Simulation summary

Mg17GaAl11 (001) (space group No. 8), terminated by 2 Mg over 2 Al, Mg, 2 Mg, Mg and 3 Al and, on the other side, terminated by 2 Mg over 2 Al, Mg, 2 Mg, Mg and GaAl2
functional: r2SCAN meta-GGA
mean surface energy: 0.71 J/m²
mean tensile surface stress averaged over directions: 1.4 N/m

Ca (space group Im-3m), (100) surface, ending in Ca over Ca
functional: r2SCAN meta-GGA
surface energy: 0.50 J/m2

Y3O4Br (space group No. 63), N_O defect, Wyckoff site 8f, x = 0, y = 0.27, z = 0.09
functional: HSE06 hybrid DFT
transition level above valence band (+3/+2): 0.84 eV
transition level below conduction band (+3/+2): 4.93 eV
transition level above valence band (0/-1): 2.30 eV
transition level below conduction band (0/-1): 3.48 eV

Ni3Cu (10-11) (space group No. 166), terminated by a half layer of Cu over Ni
functional: r2SCAN meta-GGA
work function: 4.66 eV